Computed values

Q: What does DD-r2SCAN give for Bi on Y's site in cubic Y2O3 in Ia-3 (on the Y site with 6 O neighbours at a mean 2.28 Å, net spin 0 μB at charge -2 and 1 μB at charge -3, in a metastable form at charge -3) (remark: one charge is never the lowest (negative U); from an extrapolated curve; such values missed their lab check)?
A: The relaxation energy in charge state -3, from the equilibrium geometry of charge state -2 is 1.40 eV and the Huang–Rhys factor for lattice relaxation after the charge-state change -2 → -3, evaluated in charge state -3 is 61.

Q: What does DD-RSH-CAM give for Rh on Si's site in diamond cubic Si in Fd-3m (remark: unreliable, as a larger cell changes the relaxation energy greatly)?
A: The relaxation energy for hole capture in charge state 0 is 0.21 eV.

Task: estimate the r2SCAN meta-GGA result for N replacing O (N_O) in rutile SnO2 (overall spin moment 1 μB when the defect charge is 0, 0 μB when it is -1) (remark: such values missed their lab check).
Answer: relaxation energy in charge state 0, from the equilibrium geometry of charge state -1 0.95 eV, Huang–Rhys factor for lattice relaxation after the charge-state change -1 → 0, evaluated in charge state 0 25, effective vibrational quantum ħΩ at charge 0 along the generalized coordinate Q between charge states 0 and -1 31 meV, relaxation energy in charge state -1, from the equilibrium geometry of charge state 0 0.96 eV, Huang–Rhys factor for lattice relaxation after the charge-state change 0 → -1, evaluated in charge state -1 24 and effective vibrational quantum ħΩ at charge -1 along the generalized coordinate Q between charge states 0 and -1 34 meV

Task: estimate the r2SCAN meta-GGA result for Mg replacing B (Mg_B) in BN in F-43m (overall spin moment 1 μB when the defect charge is 0, 0 μB when it is -1) (remark: depends on the cell's size; such values missed their lab check).
Answer: relaxation energy in charge state 0, from the equilibrium geometry of charge state -1 0.21 eV, Huang–Rhys factor for lattice relaxation after the charge-state change -1 → 0, evaluated in charge state 0 1.6, effective vibrational quantum ħΩ at charge 0 along the generalized coordinate Q between charge states 0 and -1 97 meV, relaxation energy in charge state -1, from the equilibrium geometry of charge state 0 0.25 eV, Huang–Rhys factor for lattice relaxation after the charge-state change 0 → -1, evaluated in charge state -1 1.8 and effective vibrational quantum ħΩ at charge -1 along the generalized coordinate Q between charge states 0 and -1 120 meV

Q: What does HSE06 hybrid DFT give for Pt replacing Al (Pt_Al) in α-Al2O3 in R-3c (overall spin moment 0 μB when the defect charge is +1, 1 μB when it is 0) (remark: such values missed their lab check)?
A: The relaxation energy in charge state +1, from the equilibrium geometry of charge state 0 is 1.60 eV, the Huang–Rhys factor for lattice relaxation after the charge-state change 0 → +1, evaluated in charge state +1 is 22, the effective vibrational quantum ħΩ at charge +1 along the generalized coordinate Q between charge states +1 and 0 is 66 meV, the relaxation energy in charge state 0, from the equilibrium geometry of charge state +1 is 1.67 eV, the Huang–Rhys factor for lattice relaxation after the charge-state change +1 → 0, evaluated in charge state 0 is 25 and the effective vibrational quantum ħΩ at charge 0 along the generalized coordinate Q between charge states +1 and 0 is 60 meV.

Task: estimate the r2SCAN meta-GGA result for Zn replacing Ga paired with Li replacing Ga (Zn_Ga–Li_Ga) in gallium nitride (GaN) (total spin moment of 1 μB in the 0 charge state and 2 μB in the -1 charge state, with a metastable structure in the -1 charge state) (remark: the spin is unsure; from an extrapolated curve; such values missed their lab check).
Answer: relaxation energy in charge state -1, from the equilibrium geometry of charge state 0 0.93 eV and Huang–Rhys factor for lattice relaxation after the charge-state change 0 → -1, evaluated in charge state -1 31

Task: estimate the HSE06 hybrid DFT result for an O-site vacancy paired with Ca replacing Ga (V_O–Ca_Ga) in beta-Ga2O3 in C2/m (CN(O site) = 3 Ga at 1.91 Å on average, CN(Ga site) = 6 O at 2.00 Å on average, total moment 0 μ_B in the +1 charge state and 1 μ_B in the 0 charge state) (remark: one charge is never the lowest (negative U); from an extrapolated curve; such values missed their lab check).
Answer: relaxation energy in charge state 0, from the equilibrium geometry of charge state +1 2.28 eV

Task: estimate the HISS result for O on N's site next to a vacancy of N in β-Si3N4 in P63/m (on the N site with 3 Si neighbours at a mean 1.73 Å and the N site with 3 Si neighbours at a mean 1.74 Å, net spin 1 μB at charge -1 and 0 μB at charge -2) (remark: such values missed their lab check).
Answer: relaxation energy in charge state -1, from the equilibrium geometry of charge state -2 1.04 eV, Huang–Rhys factor for lattice relaxation after the charge-state change -2 → -1, evaluated in charge state -1 26, effective vibrational quantum ħΩ at charge -1 along the generalized coordinate Q between charge states -1 and -2 34 meV, relaxation energy in charge state -2, from the equilibrium geometry of charge state -1 0.88 eV, Huang–Rhys factor for lattice relaxation after the charge-state change -1 → -2, evaluated in charge state -2 20 and effective vibrational quantum ħΩ at charge -2 along the generalized coordinate Q between charge states -1 and -2 37 meV

Q: What does HISS give for C replacing O (C_O) in polar orthorhombic HfO2 in Pca21 (3-fold Hf-coordinated O site, mean distance 2.10 Å, total magnetic moment 1 μB for q = +1 and 0 μB for q = 0, metastable configuration for q = +1) (remark: such values missed their lab check)?
A: The relaxation energy in charge state +1, from the equilibrium geometry of charge state 0 is 1.24 eV, the Huang–Rhys factor for lattice relaxation after the charge-state change 0 → +1, evaluated in charge state +1 is 35, the effective vibrational quantum ħΩ at charge +1 along the generalized coordinate Q between charge states +1 and 0 is 30 meV, the relaxation energy in charge state 0, from the equilibrium geometry of charge state +1 is 1.18 eV, the Huang–Rhys factor for lattice relaxation after the charge-state change +1 → 0, evaluated in charge state 0 is 34 and the effective vibrational quantum ħΩ at charge 0 along the generalized coordinate Q between charge states +1 and 0 is 29 meV.

Q: What does DD-r2SCAN give for H at an interstitial site (H_i) in cadmium telluride (CdTe) (overall spin moment 1 μB when the defect charge is 0, 0 μB when it is -1) (remark: one charge is never the lowest (negative U); from an extrapolated curve; such values missed their lab check)?
A: The relaxation energy in charge state -1, from the equilibrium geometry of charge state 0 is 1.69 eV.

Task: estimate the HISS result for Re replacing Mo (Re_Mo) in 2H-MoS2 in P63/mmc (overall spin moment 0 μB when the defect charge is +1, 1 μB when it is 0) (remark: such values missed their lab check).
Answer: relaxation energy in charge state +1, from the equilibrium geometry of charge state 0 0.26 eV, Huang–Rhys factor for lattice relaxation after the charge-state change 0 → +1, evaluated in charge state +1 13, effective vibrational quantum ħΩ at charge +1 along the generalized coordinate Q between charge states +1 and 0 21 meV, relaxation energy in charge state 0, from the equilibrium geometry of charge state +1 0.20 eV, Huang–Rhys factor for lattice relaxation after the charge-state change +1 → 0, evaluated in charge state 0 10 and effective vibrational quantum ħΩ at charge 0 along the generalized coordinate Q between charge states +1 and 0 19 meV

Task: estimate the r2SCAN with HSE06 band edges result for Ba replacing B (Ba_B) in zinc blende BP in F-43m (remark: unreliable, as a larger cell changes the relaxation energy greatly; this method missed its lab check on levels).
Answer: relaxation energy for hole capture in charge state -1 0.16 eV and avg. phonon energy (h⁺ capture at q = -1) 52 meV

Q: What does r2SCAN meta-GGA give for Ge on Hf's site in HfZrO4 in Pc (net spin 0 μB at charge 0 and 1 μB at charge -1) (remark: one charge is never the lowest (negative U); such values missed their lab check)?
A: The relaxation energy in charge state 0, from the equilibrium geometry of charge state -1 is 1.63 eV.

Q: What does HISS give for an As-site vacancy paired with Si replacing As (V_As–Si_As) in gallium arsenide (GaAs) (overall spin moment 1 μB when the defect charge is +1, 0 μB when it is 0) (remark: one charge is never the lowest (negative U); such values missed their lab check)?
A: The relaxation energy in charge state 0, from the equilibrium geometry of charge state +1 is 0.61 eV.

Q: What does HSE06 hybrid DFT give for Rh replacing In (Rh_In) in bixbyite In2O3 in Ia-3 (In site with 6 O ligands, mean bond length 2.18 Å, net spin moment 2 μB when the charge is +2 and 1 μB when it is +1) (remark: such values missed their lab check)?
A: The relaxation energy in charge state +2, from the equilibrium geometry of charge state +1 is 0.68 eV, the Huang–Rhys factor for lattice relaxation after the charge-state change +1 → +2, evaluated in charge state +2 is 16, the effective vibrational quantum ħΩ at charge +2 along the generalized coordinate Q between charge states +2 and +1 is 34 meV, the relaxation energy in charge state +1, from the equilibrium geometry of charge state +2 is 0.84 eV, the Huang–Rhys factor for lattice relaxation after the charge-state change +2 → +1, evaluated in charge state +1 is 20 and the effective vibrational quantum ħΩ at charge +1 along the generalized coordinate Q between charge states +2 and +1 is 36 meV.

Task: estimate the DD-r2SCAN result for Pd replacing Ti (Pd_Ti) in rutile TiO2 in P42/mnm (overall spin moment 1 μB when the defect charge is +1, 0 μB when it is 0) (remark: the same atoms are lower as another defect; depends on the cell's size; from an extrapolated curve; such values missed their lab check).
Answer: relaxation energy in charge state +1, from the equilibrium geometry of charge state 0 0.96 eV and Huang–Rhys factor for lattice relaxation after the charge-state change 0 → +1, evaluated in charge state +1 27

Q: What does HSE06 hybrid DFT give for F at an interstitial site paired with F replacing O (F_i–F_O) in indium gallium zinc oxide (InGaZnO4) in P2/m (ordered-cation cell, O site, neighbours 2 Ga + 2 Zn, d_avg = 1.99 Å, M = 2 μB (q = +2), M = 1 μB (q = +1), metastable at q = +1) (remark: from an extrapolated curve; such values missed their lab check)?
A: The relaxation energy in charge state +2, from the equilibrium geometry of charge state +1 is 1.09 eV and the Huang–Rhys factor for lattice relaxation after the charge-state change +1 → +2, evaluated in charge state +2 is 35.

Q: What does HSE06 hybrid DFT give for Pt on Zr's site in monoclinic ZrO2 in P21/c (net spin 2 μB at charge +2 and 1 μB at charge +1) (remark: the same atoms are lower as another defect; from an extrapolated curve; such values missed their lab check)?
A: The relaxation energy in charge state +2, from the equilibrium geometry of charge state +1 is 0.72 eV and the Huang–Rhys factor for lattice relaxation after the charge-state change +1 → +2, evaluated in charge state +2 is 15.

Q: What does DD-r2SCAN give for Cu replacing Ge (Cu_Ge) in rutile GeO2 (overall spin moment 3 μB when the defect charge is 0, 2 μB when it is -1) (remark: from an extrapolated curve; such values missed their lab check)?
A: The relaxation energy in charge state 0, from the equilibrium geometry of charge state -1 is 1.17 eV and the Huang–Rhys factor for lattice relaxation after the charge-state change -1 → 0, evaluated in charge state 0 is 26.

Q: What does r2SCAN meta-GGA give for an O-site vacancy paired with F replacing O (V_O–F_O) in low quartz (SiO2) (total spin moment of 0 μB in the +3 charge state and 1 μB in the +2 charge state, with a metastable structure in the +2 charge state) (remark: one charge is never the lowest (negative U); the pair isn't bound at some charges; an unsure charge correction; such values missed their lab check)?
A: The relaxation energy in charge state +3, from the equilibrium geometry of charge state +2 is 2.15 eV.

Q: What does DD-r2SCAN give for a substitutional Sn impurity paired with a substitutional N impurity (Sn_Ge–N_Ge) in Ge (overall spin moment 0 μB when the defect charge is +1, 1 μB when it is 0) (remark: depends on the cell's size; such values missed their lab check)?
A: The relaxation energy in charge state +1, from the equilibrium geometry of charge state 0 is 0.03 eV, the Huang–Rhys factor for lattice relaxation after the charge-state change 0 → +1, evaluated in charge state +1 is 1.7, the effective vibrational quantum ħΩ at charge +1 along the generalized coordinate Q between charge states +1 and 0 is 18 meV, the relaxation energy in charge state 0, from the equilibrium geometry of charge state +1 is 0.03 eV, the Huang–Rhys factor for lattice relaxation after the charge-state change +1 → 0, evaluated in charge state 0 is 1.7 and the effective vibrational quantum ħΩ at charge 0 along the generalized coordinate Q between charge states +1 and 0 is 18 meV.

Q: What does DD-r2SCAN give for a Si-site vacancy paired with P replacing Si (V_Si–P_Si) in 4H-SiC (hk configuration on the Si sublattice, M = 3 μB (q = 0) and 2 μB (q = -1), metastable geometry in the -1 charge state) (remark: the spin is unsure; such values missed their lab check)?
A: The relaxation energy in charge state 0, from the equilibrium geometry of charge state -1 is 0.34 eV, the Huang–Rhys factor for lattice relaxation after the charge-state change -1 → 0, evaluated in charge state 0 is 5.0, the effective vibrational quantum ħΩ at charge 0 along the generalized coordinate Q between charge states 0 and -1 is 59 meV, the relaxation energy in charge state -1, from the equilibrium geometry of charge state 0 is 0.29 eV, the Huang–Rhys factor for lattice relaxation after the charge-state change 0 → -1, evaluated in charge state -1 is 4.2 and the effective vibrational quantum ħΩ at charge -1 along the generalized coordinate Q between charge states 0 and -1 is 57 meV.

Task: estimate the DD-r2SCAN result for Sb replacing La (Sb_La) in hexagonal La2O3 in P-3m1 (overall spin moment 0 μB when the defect charge is 0, 1 μB when it is -1) (remark: one charge is never the lowest (negative U); from an extrapolated curve; such values missed their lab check).
Answer: relaxation energy in charge state -1, from the equilibrium geometry of charge state 0 1.99 eV and Huang–Rhys factor for lattice relaxation after the charge-state change 0 → -1, evaluated in charge state -1 94

Task: estimate the DD-r2SCAN result for In on Zn's site next to a vacancy of O in wurtzite ZnO in P63mc (net spin 0 μB at charge +3 and 1 μB at charge +2, in a metastable form at charge +3) (remark: one charge is never the lowest (negative U); the pair isn't bound at some charges; such values missed their lab check).
Answer: relaxation energy in charge state +3, from the equilibrium geometry of charge state +2 1.06 eV and relaxation energy in charge state +2, from the equilibrium geometry of charge state +3 1.47 eV

Task: estimate the HSE06 hybrid DFT result for Ge on C's site next to Mg on C's site in C in Fd-3m (net spin 0 μB at charge 0 and 1 μB at charge -1) (remark: it has rearranged away from the named sites; such values missed their lab check).
Answer: relaxation energy in charge state 0, from the equilibrium geometry of charge state -1 1.52 eV, Huang–Rhys factor for lattice relaxation after the charge-state change -1 → 0, evaluated in charge state 0 20, effective vibrational quantum ħΩ at charge 0 along the generalized coordinate Q between charge states 0 and -1 75 meV, relaxation energy in charge state -1, from the equilibrium geometry of charge state 0 0.56 eV, Huang–Rhys factor for lattice relaxation after the charge-state change 0 → -1, evaluated in charge state -1 8.4 and effective vibrational quantum ħΩ at charge -1 along the generalized coordinate Q between charge states 0 and -1 66 meV

Task: estimate the HSE06 hybrid DFT result for Ti on Al's site next to interstitial H in wurtzite AlN in P63mc (net spin 0 μB at charge +2 and 1 μB at charge +1, in a metastable form at charge +1) (remark: one charge is never the lowest (negative U); the pair isn't bound at some charges; such values missed their lab check).
Answer: relaxation energy in charge state +2, from the equilibrium geometry of charge state +1 0.87 eV, Huang–Rhys factor for lattice relaxation after the charge-state change +1 → +2, evaluated in charge state +2 11, effective vibrational quantum ħΩ at charge +2 along the generalized coordinate Q between charge states +2 and +1 70 meV, relaxation energy in charge state +1, from the equilibrium geometry of charge state +2 0.86 eV, Huang–Rhys factor for lattice relaxation after the charge-state change +2 → +1, evaluated in charge state +1 12 and effective vibrational quantum ħΩ at charge +1 along the generalized coordinate Q between charge states +2 and +1 64 meV

Q: What does DD-r2SCAN give for an Al-on-As antisite defect (Al_As) in aluminum arsenide (AlAs) (overall spin moment 3 μB when the defect charge is +1, 2 μB when it is 0) (remark: such values missed their lab check)?
A: The relaxation energy in charge state +1, from the equilibrium geometry of charge state 0 is 0.29 eV, the Huang–Rhys factor for lattice relaxation after the charge-state change 0 → +1, evaluated in charge state +1 is 12, the effective vibrational quantum ħΩ at charge +1 along the generalized coordinate Q between charge states +1 and 0 is 22 meV, the relaxation energy in charge state 0, from the equilibrium geometry of charge state +1 is 0.32 eV, the Huang–Rhys factor for lattice relaxation after the charge-state change +1 → 0, evaluated in charge state 0 is 12 and the effective vibrational quantum ħΩ at charge 0 along the generalized coordinate Q between charge states +1 and 0 is 25 meV.